First-principles data

LiCo(PO4)F (P-1) by r²SCAN+U shifted to the HSE06 gap -> refractive index at 589 nm at 53° to the c axis 1.76, n (λ = 589 nm, E at 8° to b) 2.05, index of refraction at 589 nm along a principal axis tilted 35° from a 2.20